First-principles data

Within MACE-MPA-0 (machine-learned potential), tetragonal FeNi2 in I4/mmm is found to have a C44 of 116.8 GPa.